DFT results

formula, symmetry, theory, result
Sn4TeBr6, R3, G0W0 with spin-orbit coupling, calculated band gap 2.68 eV
AgPd7O12(001) slab, P2/m, r²SCAN, surface energy 1.29 J/m2